Calculated properties

Calculations on BaEr2S4 (Pnma, orthorhombic) with DFT (r2SCAN) (remark: 4f levels left out) yield an energy above the convex hull of 0.0 meV atom⁻¹ and a ρ_calc of 5.65 g/cm³.
Calculations on Zr6Zn6N (Fd-3m, cubic) with DFT (r2SCAN) yield a shear modulus μ of 65.1 GPa, an elastic modulus (E) of 166 GPa, a Poisson ratio (ν) of 0.27, a ρ_calc of 7.28 g/cm³, an incompressibility K of 122 GPa and a universal anisotropy index A^U of 0.02.